{"formula": "clean amorphous Al2O3", "case": "surface O atom (bonded to 2 Al, and to Ga of the adsorbate; 0.2 Å below the adsorbate-free surface's top heavy atom) beside reacted GaMe3 (split into C2H6Ga (on O) and CH3 (on Al)), adsorbed at an areal density of 0.90/nm²", "xc": "r2SCAN ΔSCF on r2SCAN+rVV10 geometries", "remark": "its lab check passed, but had no case like this; one small patch, and a learned potential made the glass; other products may be lower", "BE(O 1s) relative to E_vac of the surface prior to adsorption (single-line experimental calibration) [eV]": 536.20, "O 1s BE shift from the substrate signal [eV]": -0.67, "ΔBE_initial(O 1s) vs. substrate peak [eV]": -0.55, "final-state contribution to the O 1s core-level shift relative to the substrate peak [eV]": -0.12}
{"formula": "gas-phase ligand exchange Ru(Me-amd)2(CO)2 + SiH2I2 → Ru(Me-amd)I(CO)2 + SiH2IN(C(CH3)(NCH3))(CH3)", "case": "Me-amd: N,N'-dimethylacetamidinate", "xc": "ωB97X-D3(BJ)", "singlet TS entropy relative to isolated reactants (T = 298 K, p = 1 bar) [J/(mol K)]": -228.4, "ZPE(TS) − ΣZPE(isolated reactants) for the singlet path [kJ mol⁻¹]": 11.6}
{"formula": "F-43m BP with [Te_P] = 1.3×10²¹ cm⁻³ (3.12% of P sites)", "case": "neutral dopants arranged periodically, fixed undoped r2SCAN cell, without spin-orbit interaction", "xc": "HSE06 on r2SCAN geometries", "remark": "not checked against measurements", "EF − E_CBM of the pure host at equal electron concentration with a homogeneous compensating background charge [eV]": 0.312}
{"formula": "hafnium silicate", "sg": "No. 141", "case": "defect pair of a silicon-on-hafnium antisite and lanthanum incorporated on the hafnium sublattice (Si_{Hf}–La_{Hf}), charge state -1", "xc": "DFT (r2SCAN)", "remark": "such values missed their lab check; the frozen core may make Si's shifts 10 to 20% too large", "Si 2p initial-state CLS (binding-energy scale, perfect-crystal reference) of one atom at a distance of 1.7 Å from the defect centre [eV]": 2.35, "Si 2p initial-state CLS (binding-energy scale, perfect-crystal reference) of one atom at a distance of 4.0 Å from the defect centre [eV]": -0.28}
{"formula": "Si vacancy with added 2 H near the interface of Si2N2O on Si(001)", "case": "z = 3.5 Å into Si, with z = 0 at interface 1", "xc": "hybrid DFT (HSE06)", "remark": "one site in one model; one charge is only metastable; this method missed its lab check", "Et − Ev (-1/-2), Si [eV]": 1.31}
{"formula": "amorphous Al2O3 on amorphous In3GaZn2O8", "case": "O vacancy with added 2 F (charge 0; 0.7 Å into the amorphous In3GaZn2O8 from the interface; nearest its centre are F at 1.2 Å, F at 1.2 Å and Al at 1.5 Å) in a stack", "xc": "PBEsol on HSE06 geometries", "remark": "atoms' shifts narrowly missed their lab check; one small model of the interface", "initial-state contribution to the defect-induced O 1s binding-energy shift of an atom 3.5 Å from the defect's center [eV]": 0.05, "defect-induced ΔEB(Zn 2p) (initial state, one atom 3.7 Å from the defect center, lower of 2 distinct values there) [eV]": -0.05, "initial-state Zn 2p core-level shift (CLS) in binding energy due to the defect for a single atom at 3.7 Å from its centre (higher in value of 2 inequivalent sites there) [eV]": 0.04, "initial-state contribution to the defect-induced O 1s binding-energy shift of an atom 3.7 Å from the defect's center [eV]": -0.31, "initial-state contribution to the defect-induced In 3d binding-energy shift of an atom 3.8 Å from the defect's center [eV]": -0.09, "initial-state contribution to the defect-induced O 1s binding-energy shift of an atom 4.1 Å from the defect's center [eV]": 0.00}
{"formula": "wurtzite aluminum nitride", "case": "defect pair of hafnium incorporated on the aluminum sublattice and hafnium incorporated on the aluminum sublattice (Hf_{Al}–Hf_{Al}), charge -1, spin 1/2, about Cs symmetry, nucleus: Hf with 5 N at 2.04 to 2.93 Å, part of the defect and with the most spin, mean of 2 alike", "xc": "hybrid DFT (HSE06)", "remark": "hardly checked against measurements for such a metal; the orbital term is left out, and may be large; the isotropic part lacks core polarization", "¹⁷⁷Hf A-tensor eigenvalue of smallest magnitude [MHz]": 5.35, "¹⁷⁷Hf A-tensor eigenvalue of intermediate magnitude [MHz]": 11.1, "¹⁷⁷Hf A-tensor eigenvalue of largest magnitude [MHz]": -12.0}
{"formula": "a Ga dangling bond (backed by two As and one O) near the interface of Al2O3 on cation-terminated In0.5Ga0.5As(001)", "case": "0.5 Å into the In0.5Ga0.5As from interface 1, the upper cation-terminated (001) face of In0.5Ga0.5As against Al2O3, total charge 0, reaction: among the atoms of Ga-H + HCl, a step that breaks Cl-H and forms In-Cl, Al-O and H-H", "xc": "DFT (r2SCAN)", "remark": "one path at one site in one model; a more direct path may be much lower; the H2 is bound to the site; not checked against measurements", "transition-state energy relative to the isolated neutral passivated site and gas-phase HCl [eV]": -0.01}
{"formula": "the reaction Co(acac)3* + H* → Co(acac)2* + Hacac* on Co/Si-terminated CoSi2(110)", "case": "Hacac: acetylacetone (enol), acac: acetylacetonate", "xc": "harmonic transition-state theory on r2SCAN+rVV10//rev-vdW-DF2", "remark": "the same calculation in rev-vdW-DF2 missed its lab check on barriers; only an estimate, as no saddle converged", "log10 k_fwd (s⁻¹ per site, unit coverages) at 200 °C": 3.3, "log10 k_fwd (s⁻¹ per site, unit coverages) at 300 °C": 5.1, "log10 k_fwd (s⁻¹ per site, unit coverages) at 400 °C": 6.4, "log10 of the reverse rate constant in s⁻¹ at 300 °C, per site at unit coverages": -6.9}
{"formula": "reaction Rh(EtCp)(chd)* → Rh(EtCp)* + chd* on Rh(211) precovered with 1.1 (EtCp) per nm²", "case": "1.78 nm² cell, chd: 1,3-cyclohexadiene", "xc": "rev-vdW-DF2", "remark": "this method missed its lab check on clean surfaces' barriers; DFT didn't follow the whole path", "Ea,app (from the gas-phase reactant) [eV]": -2.98, "change in apparent activation energy relative to the clean surface, both measured from the gas phase [eV]": 0.52}
{"formula": "hydroxylated rutile SnO2(110), with 4.7 terminal OH and 4.7 bridging OH per nm²", "case": "ordered monolayer of the silanetriol C8H20O3Si (O-H* + R-Si(OH)3 → O-Si(OH)2R* + H2O, R = octyl), coverage 4.66 molecules nm⁻², 2 per surface cell", "xc": "rev-vdW-DF2", "remark": "not checked against measurements; sensitive to the slab's thickness; the silanes aren't cross-linked", "ΔE_rxn per molecule (vs uncoated surface + gas, negative if favourable) [eV]": -0.80, "area-normalized reaction energy with respect to the uncoated substrate and the vapor (negative values favorable) [eV/nm²]": -3.7}
{"formula": "In2O3:I (Ia-3, [I] = 4.8×10²⁰ cm⁻³, 1.04% of O sites)", "case": "neutral dopants arranged periodically, fixed undoped r2SCAN cell, without spin-orbit interaction", "xc": "DFT (r2SCAN)", "remark": "the same calculation in HSE06 missed its lab check", "band-filling shift of the absorption edge for as many electrons in the rigid bands of the dopant-free host [eV]": 0.854, "optical effective mass of the undoped host in the rigid-band approximation at the same electron concentration [m0]": 0.329, "unscreened plasma energy Ep for an equal density of conduction electrons in the frozen band structure of the undoped crystal [eV]": 1.41}
{"formula": "the gas-phase ligand exchange NbI5 + SiCl4 → NbClI4 + SiCl3I", "xc": "ωB97X-D3(BJ)", "d(Nb-I) for the reacting bond of reactant 1 [angstrom]": 2.60, "Nb-I Mayer BO (reacting bond, reactant 1)": 1.27, "first reactant's Hirshfeld charge on niobium [e]": 0.46, "second reactant's reacting Si–Cl bond length [angstrom]": 2.02, "Mayer bond order in reactant 2 of the Si–Cl bond involved in the reaction": 1.25, "Hirshfeld charge on Si in the second reactant [e]": 0.34}
{"formula": "Ga2O3 in the amorphous phase", "case": "O atom (bonded to 3 Ga; 2.85 Å from the defect) at an O vacancy (charge 0; the missing O was bonded to 3 Ga; nearest metals Ga at 1.5 Å, Ga at 1.6 Å, Ga at 2.1 Å, Ga at 3.2 Å and Ga at 3.4 Å)", "xc": "LAK on r2SCAN geometries", "remark": "such values missed their lab check; a learned potential made the glass", "nuclear quadrupole coupling constant C_Q of ¹⁷O [MHz]": 4.66}
{"formula": "amorphous indium gallium zinc oxide with an atomic ratio of In:Ga:Zn = 3:1:1", "case": "O atom (bonded to 2 In, 1 Ga and 1 Zn; 2.65 Å from the defect) at an O vacancy holding one H (charge +1; as H on metal; the missing O was bonded to 1 In and 2 Ga; nearest metals Ga at 1.9 Å, Ga at 2.2 Å, In at 2.8 Å, In at 3.4 Å and In at 3.5 Å)", "xc": "LAK on r2SCAN geometries", "remark": "such values missed their lab check; a learned potential made the glass", "nuclear quadrupole coupling constant C_Q of ¹⁷O [MHz]": -2.42}
{"formula": "the aqueous equilibrium [Pt(C2H3O2)(H2O)3]⁺ ⇌ [Pt(C2H3O2)(OH)(H2O)2] + H⁺", "case": "ligand, in any protonation state: acetate", "xc": "LC-ωPBE-D3(BJ)/SMD//B3LYP-D4 with no outer waters and a literature proton hydration energy", "remark": "the same calculation in ωB97M-V/SMD missed its lab check; the method's mean absolute error on like measurements is 4.1 log units", "pKa (25 °C)": 3.9}
{"formula": "thermal ALD of RuSi using RuH2(PF3)4 followed by SiH4 and then H2 on Ru/Si-terminated CsCl-type RuSi(110)", "case": "doses: 10 Pa for 2 s then 100 Pa for 10 s then 100 Pa for 10 s, with 5 s purges", "xc": "a mean-field microkinetic model on optB88-vdW//rev-vdW-DF2 (worse than guessing on published processes)", "remark": "this model missed its lab check; growth from the precursor alone may be false; self-limited growth, off the film's composition; growth that counts as self-limited may still rise with the dose", "net Ru growth per cycle at 300 °C [atoms/nm²]": 8.2, "net Si growth per cycle at 300 °C [atoms/nm²]": 12}
{"formula": "amorphous Ga-Zn oxide (Ga:Zn = 1:1)", "case": "O atom (bonded to 2 Ga and 1 Zn at 1.84 to 1.96 Å), defect-free, quenched sample 6", "xc": "LAK on r2SCAN geometries", "remark": "such values missed their lab check; a learned potential made the glass", "nuclear quadrupole coupling constant C_Q of ¹⁷O [MHz]": 4.27}
{"formula": "freestanding (101)-oriented ZrO2 thin film 8 cation layers thick, cut from the ferroelectric orthorhombic Pca2_1 phase", "case": "polar axis along c, 3 H2O adsorbed on each surface and 1 H⁺ transferred from the positive to the negative surface per 37 Å² cell", "xc": "r2SCAN on r2SCAN+rVV10 geometries", "remark": "not checked against measurements; the bare film is only metastable", "reaction energy ΔE_rxn for H2O uptake (per cell, bare-film reference, negative if downhill) [eV]": -9.502}
{"formula": "fluorinated anatase TiO2(101) (10.3 F nm⁻²)", "case": "top Ti atom (originally bonded to 4 O and 2 F) carrying 1 NH3, 1.16 nm² surface cell", "xc": "r2SCAN+rVV10", "q_Bader(Ti) [e]": 2.40, "total net charge on the ligands (Bader) [e]": 0.19, "outward atomic displacement of Ti [angstrom]": 0.27, "shortest Ti–surface bond length [angstrom]": 1.89, "residual coordination number of the Ti atom to the surface": 5}
{"formula": "interstitial oxygen near the interface between amorphous HfO2 and the underlying amorphous InGaZnO4", "case": "distance to interface 2 = 4.5 Å, in a-InGaZnO4, CN(O) = 2 at q = +2, CN(In) = 1 and CN(Zn) = 2 at q = -2", "xc": "hybrid DFT (HSE06)", "remark": "one site in one model; shallow levels aren't counted; the defect moves or rebonds away from this site; its depth differs with its charge", "stable charge state at the a-InGaZnO4 VBM [e]": 2, "q(EF = E_CBM), a-InGaZnO4 [e]": -2}
{"formula": "a-Ga-Zn-O (cation ratio Ga:Zn = 1:2)", "case": "Zn atom (bonded to 4 O at 1.93 to 2.02 Å), defect-free quenched configuration #7", "xc": "r2SCAN with semicore states", "remark": "such values missed their lab check; a learned potential made the glass", "C_Q(⁶⁷Zn) [MHz]": -14.9}
{"formula": "zincblende gallium phosphide", "case": "defect pair of a phosphorus vacancy and magnesium incorporated on the gallium sublattice (V_{P}–Mg_{Ga}), charge -1, spin 1/2, about Cs symmetry, nucleus: Ga with 4 P at 2.35 to 2.36 Å, 3.95 Å from the atom with the most spin, mean of 2 alike", "xc": "r2SCAN on HSE06 geometries", "Voronoi spin population of the atom [electrons]": 0.024}
{"formula": "3C-silicon carbide", "sg": "No. 216", "case": "boron incorporated on the carbon sublattice (B_{C}), total magnetic moment 1 μB for q = 0 and 0 μB for q = -1", "xc": "DD-r2SCAN", "remark": "such values missed their lab check", "Eem^vert (e⁻ capture, initial q = 0) [eV]": 1.33, "vertical optical transition energy for electron ionization at q = -1 [eV]": 2.14, "vertical emission energy for radiative hole capture at charge state -1 [eV]": 0.47, "vertical excitation energy from the VBM to the defect level, initial charge state 0 [eV]": 1.27}
{"formula": "a-In-Zn-O (cation ratio In:Zn = 2:1)", "case": "O atom (bonded to 2 In and 2 Zn; 3.06 Å from the defect) at an O vacancy holding one H (charge -1; as H on metal; the missing O was bonded to 2 In and 1 Zn; nearest metals In at 1.4 Å, In at 2.0 Å, Zn at 3.1 Å, Zn at 3.2 Å and In at 3.7 Å)", "xc": "HSE06 on r2SCAN geometries", "remark": "such values missed their lab check; a learned potential made the glass; metals trap two of the electrons, and in HSE06 such forms are almost never as stable as charge +1; includes a lasting rearrangement of the glass", "nuclear quadrupole coupling constant C_Q of ¹⁷O [MHz]": -3.27}
{"formula": "F/Ge(100)-(2×1) with F-Ge-Ge-F dimers", "case": "etch step (*Ge)2(*GeF)GeF + H2O(g) → (*Ge)2GeF(OH) + *GeHF (H2O breaking the Ge-Ge dimer bond), 1.28 nm² surface cell", "xc": "transition-state theory on RPBE//r2SCAN+rVV10", "remark": "r2SCAN+rVV10 missed its lab check on barriers", "log10 of the reaction rate per free site in s⁻¹ from the gas phase at 1 Torr and 25 °C": -7.9, "log10 of the reaction rate per free site in s⁻¹ from the gas phase at 1 Torr and 250 °C": -3.6, "log10 of the reaction rate per free site in s⁻¹ from the gas phase at 1 Torr and 600 °C": -1.2, "log10 of the rate constant in s⁻¹ for passage from the adsorbed state through the TS at 25 °C": 0.6}
{"formula": "m-hafnium oxide", "case": "defect pair of tin incorporated on the hafnium sublattice and calcium incorporated on the hafnium sublattice (Sn_{Hf}–Ca_{Hf}), charge -1, spin 1/2, about C1 symmetry, nucleus: Ca with 7 O at 2.19 to 2.44 Å, part of the defect, 2.44 Å from the atom with the most spin", "xc": "DD-PBE0 on HSE06 geometries", "remark": "this charge is never the stable one", "CQ(⁴³Ca) [MHz]": -4.45, "Voronoi spin population of the atom [electrons]": 0.010}
{"formula": "SiHCl3 adsorbed on Ni-terminated δ-Ni2Si(100) (axes b < a < c) precovered with 2.9 CH2CHCH2 per nm²", "case": "1.05 nm² cell", "xc": "RPBE//rev-vdW-DF2", "remark": "the same calculation in rev-vdW-DF2 missed its lab check on clean surfaces; the layer rearranges into a higher form than its reference, and a lower one may exist; a pose with a barely broken bond is lower; an adsorbed state may be short-lived", "E_ads (negative if bound) [eV]": 0.83}
{"formula": "a-In-Ga-O (cation ratio In:Ga = 1:1)", "case": "Ga atom (bonded to 5 O at 1.82 to 2.09 Å), defect-free quenched configuration #8", "xc": "LAK on r2SCAN geometries", "remark": "such values missed their lab check; a learned potential made the glass", "nuclear quadrupole coupling constant C_Q of ⁷¹Ga [MHz]": -14.3}
{"formula": "dissociation of [VO2(C4H6O6)(H2O)3]⁺ into [VO(C4H4O6)(OH)(H2O)2], H2O and H⁺ in water", "case": "ligand, in any protonation state: L-tartrate", "xc": "PBE0-D3(BJ)/SMD//B3LYP-D4 with 12 explicit outer waters", "remark": "the same calculation in ωB97M-V/SMD missed its lab check; the method's mean absolute error on like measurements is 2.2 log units", "pKa (25 °C)": -6.9}
{"formula": "rhombohedral LaAlO3", "sg": "R-3c", "case": "Fe on Al's site, net spin 5 μB at charge 0 and 4 μB at charge -1", "xc": "DFT (r2SCAN)", "remark": "such barriers missed their lab check, and real ones can be far lower", "electron capture barrier from Marcus theory (initial charge state 0) [eV]": 0.03, "classical barrier for hole capture at charge state -1 (configuration-coordinate diagram) [eV]": 1.44, "hole capture barrier from Marcus theory (initial charge state -1) [eV]": 1.46}
{"formula": "fluorinated hexagonal La2O3(0001) with F in a reconstructed form, loaded with 6.7 HF molecules per nm²", "case": "1.20 nm² surface cell", "xc": "r2SCAN+rVV10", "remark": "a rebuilt layer, which a real surface needn't reach", "Q_Bader (mean, before modification) of surface O that ends up bonded to 1 added H [e]": -1.37, "mean Bader charge of surface O bonded to 1 added H, after modification [e]": -1.33, "starting mean length of the surviving O–La back bonds at surface O to which 1 added H will be bonded [angstrom]": 2.379, "avg. O-La back bond length, modified surface, intact bonds, surface O with 1 added H [angstrom]": 2.465}